Calculations on an ordered monolayer of the amine C18H39N (R-NH2 → RNH2*, R = octadecyl) on bare (110) surface of RuAl (3.99 molecules per nm², 1 per cell) with r2SCAN+rVV10 on rev-vdW-DF2 geometries (remark: this kind of calculation missed its lab check; r2SCAN+rVV10's magnetism here may be an artefact; such changes were mostly too negative) yield an overlayer-induced change in work function ΔW of -2.67 eV. Calculations on an ordered monolayer of the amine C10H6F17N (R-NH2 → RNH2*, R = 1H,1H,2H,2H-perfluorodecyl) on bare Cu(110) (3.19 molecules per nm², 2 per cell) with optB88-vdW on rev-vdW-DF2 geometries (remark: this kind of calculation missed its lab check; such changes were mostly too negative; noisy by about 0.05 eV; a thicker slab binds a little more weakly) yield an overlayer-induced change in work function ΔW of -1.11 eV. Calculations on an ordered monolayer of the sulfonic acid C18H38O3S (R-SO3H → RSO3* + H*, R = octadecyl, H* on a surface anion) on clean rutile TiO2 (110) surface (5.23 molecules per nm², 2 per cell) with r2SCAN+rVV10 on rev-vdW-DF2 geometries (remark: this kind of calculation missed its lab check; sensitive to the slab's thickness; such changes were mostly too negative; not every molecule is bonded to the surface; protons moved, so the layer isn't quite the equation's product) yield a change in work function after coating, taken as the vacuum-level step with band bending neglected of -0.99 eV. Calculations on an ordered monolayer of the carboxylic acid C5H10O2 (R-COOH → RCOO* + H*, R = butyl, H* on a surface anion) on clean wurtzite ZnO(10-10) slab (4.47 molecules per nm², 3 per cell) with BEEF-vdW on rev-vdW-DF2 geometries (remark: this kind of calculation missed its lab check; such changes were mostly too negative) yield a change in work function after coating, taken as the vacuum-level step with band bending neglected of -0.47 eV. With BEEF-vdW on rev-vdW-DF2 geometries, we obtain for an ordered monolayer of the phosphonic acid C12H27O3P (R-PO(OH)2 → RPO3H* + ½ H2, R = dodecyl) on bare (111)-oriented aluminum surface (4.84 molecules per nm², 1 per cell) (remark: this kind of calculation missed its lab check; such changes were mostly too negative; a thicker slab binds a little more weakly) an overlayer-induced change in work function ΔW of -2.04 eV. With r2SCAN+rVV10 on rev-vdW-DF2 geometries, we obtain for an ordered monolayer of the carboxylic acid C7H5F9O2 (R-COOH → RCOO* + ½ H2, R = 1H,1H,2H,2H-perfluorohexyl) on bare (111)-oriented rhodium surface (3.22 molecules per nm², 2 per cell) (remark: this kind of calculation missed its lab check; such changes were mostly too negative) an overlayer-induced change in work function ΔW of 0.60 eV. Calculations on an ordered monolayer of C6H6O (R-OH → RO* + ½ H2, R = phenyl) on bare (100) surface of TiN (3.74 molecules per nm², 1 per cell) with rev-vdW-DF2 (remark: this kind of calculation missed its lab check; such changes were mostly too negative) yield an overlayer-induced change in work function ΔW of 0.86 eV. Calculations on an ordered monolayer of the carboxylic acid C12H25NO2 (R-COOH → RCOO* + ½ H2, R = 11-aminoundecyl) on bare (111)-oriented iridium surface (5.24 molecules per nm², 1 per cell) with optB88-vdW on rev-vdW-DF2 geometries (remark: this kind of calculation missed its lab check; such changes were mostly too negative; noisy by about 0.05 eV) yield an overlayer-induced change in work function ΔW of -3.14 eV. With BEEF-vdW on rev-vdW-DF2 geometries, we obtain for an ordered monolayer of the phosphonic acid C8H19O3P (R-PO(OH)2 → RPO3H* + H*, R = octyl, H* on a surface anion) on bare rutile SnO2(110) (3.11 molecules per nm², 2 per cell) (remark: this kind of calculation missed its lab check; sensitive to the slab's thickness; such changes were mostly too negative; a proton has passed between the heads, so the equation gives their average form) a change in work function after coating, taken as the vacuum-level step with band bending neglected of -1.31 eV. With rev-vdW-DF2, we obtain for an ordered monolayer of the carboxylic acid C5H10O2 (R-COOH → RCOO* + H*, R = butyl, H* on a surface anion) on bare monoclinic ZrO2(001) (2.48 molecules per nm², 2 per cell) (remark: this kind of calculation missed its lab check; such changes were mostly too negative; the surface may rebuild to a lower form; includes a rearrangement of the surface) a change in work function after coating, taken as the vacuum-level step with band bending neglected of -1.49 eV. With optB88-vdW on rev-vdW-DF2 geometries, we obtain for an ordered monolayer of the sulfonic acid C6H6O3S (R-SO3H → RSO3* + H*, R = phenyl, H* on a surface anion) on bare β-Ga2O3(010) (1.46 molecules per nm², 1 per cell) (remark: this kind of calculation missed its lab check; such changes were mostly too negative) a change in work function after coating, taken as the vacuum-level step with band bending neglected of -0.76 eV. Calculations on an ordered monolayer of the phosphonic acid C11H23O3P (R-PO(OH)2 → RPO3H* + H*, R = undec-10-enyl, H* on a surface anion) on pristine m-HfO2(001) (2.53 molecules per nm², 2 per cell) with optB88-vdW on rev-vdW-DF2 geometries (remark: this kind of calculation missed its lab check; such changes were mostly too negative; the surface may rebuild to a lower form; protons moved, so the layer isn't quite the equation's product; includes a rearrangement of the surface) yield a change in work function after coating, taken as the vacuum-level step with band bending neglected of -1.89 eV. With optB88-vdW on rev-vdW-DF2 geometries, we obtain for an ordered monolayer of the phosphonic acid C11H26NO3P (R-PO(OH)2 → RPO3H* + ½ H2, R = 11-aminoundecyl) on bare (111)-oriented platinum surface (5 molecules per nm², 1 per cell) (remark: this kind of calculation missed its lab check; such changes were mostly too negative; noisy by about 0.05 eV; includes a rearrangement of the surface) an overlayer-induced change in work function ΔW of -3.18 eV. With rev-vdW-DF2, we obtain for an ordered monolayer of the aminosilane C11H19NSi (O-H* + R-SiMe2(NMe2) → O-SiMe2R* + HNMe2, R = benzyl) on 4H-SiC(0001):OH, with a 1:1 ratio of OH to top-layer Si atoms (3.05 molecules per nm², 2 per cell) (remark: this kind of calculation missed its lab check; on the hexagonally stacked one of this polytype's two terraces; such changes were mostly too negative; the uncoated slab has two close forms, which differ in work function) a change in work function after coating, taken as the vacuum-level step with band bending neglected of -0.18 eV. Calculations on an ordered monolayer of the phosphonic acid C6H7O3P (R-PO(OH)2 → RPO3H* + H*, R = phenyl, H* on a surface anion) on adsorbate-free hexagonal-phase La2O3(0001) (4.99 molecules per nm², 2 per cell) with r2SCAN+rVV10 on rev-vdW-DF2 geometries (remark: this kind of calculation missed its lab check; such changes were mostly too negative; protons moved, so the layer isn't quite the equation's product; includes a rearrangement of the surface) yield a change in work function after coating, taken as the vacuum-level step with band bending neglected of -0.30 eV. Calculations on an ordered monolayer of the sulfonic acid C4H10O3S (R-SO3H → RSO3* + ½ H2, R = butyl) on bare Ni(111) (4.81 molecules per nm², 1 per cell) with rev-vdW-DF2 (remark: this kind of calculation missed its lab check; such changes were mostly too negative) yield an overlayer-induced change in work function ΔW of -0.66 eV. Calculations on an ordered monolayer of the thiol C6H6S (R-SH → RS* + H*, R = phenyl, H* on a surface anion) on bare (10-10) surface of AlN (3.24 molecules per nm², 1 per cell) with rev-vdW-DF2 (remark: this kind of calculation missed its lab check; such changes were mostly too negative) yield a change in work function after coating, taken as the vacuum-level step with band bending neglected of -0.46 eV. With r2SCAN+rVV10 on rev-vdW-DF2 geometries, we obtain for an ordered monolayer of the phosphonic acid C18H39O3P (R-PO(OH)2 → RPO3H* + ½ H2, R = octadecyl) on bare (0001)-oriented ruthenium surface (3.17 molecules per nm², 1 per cell) (remark: this kind of calculation missed its lab check; such changes were mostly too negative) an overlayer-induced change in work function ΔW of -2.22 eV. Calculations on an ordered monolayer of the carboxylic acid C7H5F9O2 (R-COOH → RCOO* + ½ H2, R = 1H,1H,2H,2H-perfluorohexyl) on bare (110)-oriented tantalum surface (2.61 molecules per nm², 1 per cell) with optB88-vdW on rev-vdW-DF2 geometries (remark: this kind of calculation missed its lab check; such changes were mostly too negative; noisy by about 0.05 eV; a carboxylate has bent over, and binds through its carbon too) yield an overlayer-induced change in work function ΔW of -0.45 eV. With optB88-vdW on rev-vdW-DF2 geometries, we obtain for an ordered monolayer of the thiol C8H18S (R-SH → RS* + ½ H2, R = octyl) on bare Nb(110) (3.72 molecules per nm², 2 per cell) (remark: this kind of calculation missed its lab check; such changes were mostly too negative; noisy by about 0.05 eV) an overlayer-induced change in work function ΔW of -1.87 eV. With r2SCAN+rVV10 on rev-vdW-DF2 geometries, we obtain for an ordered monolayer of the alcohol C8H18O (R-OH → RO* + H*, R = octyl, H* on a surface anion) on bare α-Al2O3(1-102) slab (4.11 molecules per nm², 1 per cell) (remark: this kind of calculation missed its lab check; such changes were mostly too negative) a change in work function after coating, taken as the vacuum-level step with band bending neglected of -0.46 eV. With r2SCAN+rVV10 on rev-vdW-DF2 geometries, we obtain for an ordered monolayer of the carboxylic acid C19H38O2 (R-COOH → RCOO* + ½ H2, R = octadecyl) on bare WC(0001), ending in W (5.47 molecules per nm², 2 per cell) (remark: this kind of calculation missed its lab check; such changes were mostly too negative; a carboxylate has bent over, and binds through its carbon too) an overlayer-induced change in work function ΔW of -1.38 eV. Calculations on an ordered monolayer of the thiol C12H26S (R-SH → RS* + H*, R = dodecyl, H* on a surface anion) on bare tetragonal SrTiO3(001), TiO2-ended (3.3 molecules per nm², 1 per cell) with rev-vdW-DF2 (remark: this kind of calculation missed its lab check; such changes were mostly too negative) yield a change in work function after coating, taken as the vacuum-level step with band bending neglected of 0.20 eV. With optB88-vdW on rev-vdW-DF2 geometries, we obtain for an ordered monolayer of the amine C18H39N (R-NH2 → RNH2*, R = octadecyl) on bare (100) surface of ZrN (4.77 molecules per nm², 1 per cell) (remark: this kind of calculation missed its lab check; such changes were mostly too negative; noisy by about 0.05 eV; its size may be too small, as electrons can leak through the layer) an overlayer-induced change in work function ΔW of -1.10 eV. With r2SCAN+rVV10 on rev-vdW-DF2 geometries, we obtain for an ordered monolayer of the thiol C6HF5S (R-SH → RS* + H*, R = pentafluorophenyl, H* on a surface anion) on bare (10-10) surface of GaN (2.43 molecules per nm², 2 per cell) (remark: this kind of calculation missed its lab check; such changes were mostly too negative) a change in work function after coating, taken as the vacuum-level step with band bending neglected of 0.45 eV. With r2SCAN+rVV10 on rev-vdW-DF2 geometries, we obtain for an ordered monolayer of the carboxylic acid C13H23F3O2 (R-COOH → RCOO* + ½ H2, R = 12,12,12-trifluorododecyl) on bare (111)-oriented silver surface (3.47 molecules per nm², 1 per cell) (remark: this kind of calculation missed its lab check; such changes were mostly too negative) an overlayer-induced change in work function ΔW of 0.50 eV. Calculations on an ordered monolayer of the phosphonic acid C12H27O3P (R-PO(OH)2 → RPO3H* + H*, R = dodecyl, H* on a surface anion) on bare RuO2(110) (3.4 molecules per nm², 2 per cell) with rev-vdW-DF2 (remark: this kind of calculation missed its lab check; r2SCAN+rVV10's magnetism here may be an artefact; such changes were mostly too negative; a proton has passed between the heads, so the equation gives their average form; without spin, though the layer may be magnetic) yield an overlayer-induced change in work function ΔW of -0.44 eV. With r2SCAN+rVV10 on rev-vdW-DF2 geometries, we obtain for an ordered monolayer of the phosphonic acid C12H27O3P (R-PO(OH)2 → RPO3H* + H*, R = dodecyl, H* on a surface anion) on clean rutile GeO2 (110) surface (2.8 molecules per nm², 1 per cell) (remark: this kind of calculation missed its lab check; sensitive to the slab's thickness; such changes were mostly too negative) a change in work function after coating, taken as the vacuum-level step with band bending neglected of -2.44 eV. Calculations on an ordered monolayer of the carboxylic acid C12H25NO2 (R-COOH → RCOO* + ½ H2, R = 11-aminoundecyl) on bare (110)-oriented molybdenum surface (4.09 molecules per nm², 2 per cell) with BEEF-vdW on rev-vdW-DF2 geometries (remark: this kind of calculation missed its lab check; such changes were mostly too negative; a carboxylate has bent over, and binds through its carbon too) yield an overlayer-induced change in work function ΔW of -1.59 eV. Calculations on an ordered monolayer of the phosphonic acid C4H11O3P (R-PO(OH)2 → RPO3H* + ½ H2, R = butyl) on bare (100) surface of TiC (3.06 molecules per nm², 2 per cell) with r2SCAN+rVV10 on rev-vdW-DF2 geometries (remark: this kind of calculation missed its lab check; such changes were mostly too negative) yield an overlayer-induced change in work function ΔW of -0.10 eV. With rev-vdW-DF2, we obtain for an ordered monolayer of the carboxylic acid C7H6O2 (R-COOH → RCOO* + ½ H2, R = phenyl) on bare (111)-oriented gold surface (3.92 molecules per nm², 2 per cell) (remark: this kind of calculation missed its lab check; such changes were mostly too negative; without the herringbone reconstruction) an overlayer-induced change in work function ΔW of -1.03 eV. With optB88-vdW on rev-vdW-DF2 geometries, we obtain for an ordered monolayer of the thiol C11H22S (R-SH → RS* + ½ H2, R = undec-10-enyl) on bare Co(0001) (5.44 molecules per nm², 2 per cell) (remark: this kind of calculation missed its lab check; such changes were mostly too negative; noisy by about 0.05 eV) an overlayer-induced change in work function ΔW of -1.32 eV.